[GGA-PBEsol] LaHfNbO6 (space group P-31c, No. 163), -0.5% equibiaxial strain in (0001): E_strain = 0.641 meV atom⁻¹, half-trace of the in-plane stress tensor (compression negative) = -1.469 GPa
[PET-OMat-S (machine-learned potential)] Al2B2P3As (space group P3m1, No. 156), strained +1.5% in shear between [0001] and [11-20]: E_strain = 0.578 meV atom⁻¹, shear stress component = 0.714 GPa
[PET-OMAD-S (machine-learned potential)] AlBAs2 (space group P-4m2, No. 115), -2% equibiaxial strain in (100): E_strain = 9.076 meV atom⁻¹, half-trace of the in-plane stress tensor (compression negative) = -4.120 GPa
[PET-OMat-S+D3(BJ) (machine-learned potential)] ordered Cs0.5RbK0.5S (space group P-4m2, No. 115), ε_[100] = +3.6%, uniaxial: E_strain = 2.674 meV atom⁻¹, uniaxial normal stress (compression negative) = 0.615 GPa
[GGA-PBEsol] Al2PAs (space group R3m), +2.25% biaxial strain in the (0001) plane: E_strain = 11.26 meV atom⁻¹, half-trace of the in-plane stress tensor (compression negative) = 3.618 GPa
[GGA-PBEsol] thortveitite-type indium pyrosilicate, [001] axis strained by +2%, remaining dimensions unchanged: E_strain = 3.399 meV atom⁻¹, uniaxial normal stress (compression negative) = 4.493 GPa
[r2SCAN meta-GGA] Cd5ZnSSe5 (space group R3), -1% biaxial strain in the (0001) plane: E_strain = 1.555 meV atom⁻¹, half-trace of the in-plane stress tensor (compression negative) = -0.927 GPa
[DFT-LDA] ordered PbSe0.8Te0.2 (space group C2/m, No. 12), ε_[001] = +1.5%, uniaxial: E_strain = 1.022 meV atom⁻¹, uniaxial normal stress (compression negative) = 0.770 GPa